Computed values

CuAu-ordered GaAlAs2 in P-4m2, #115, Ru at the Al position, atomically ordered alloy / DFT-HSE06 / nearest-neighbour distance d_NN of Ru (neighbour: As), charge +1: 2.36 Å / displacement of Ru from the lattice site in charge state +1: 0.04 Å / nearest-neighbour distance d_NN of Ru (neighbour: As), charge 0: 2.38 Å / displacement of Ru from the lattice site in charge state 0: 0.08 Å / nearest-neighbour distance d_NN of Ru (neighbour: As), charge -1: 2.39 Å / displacement of Ru from the lattice site in charge state -1: 0.03 Å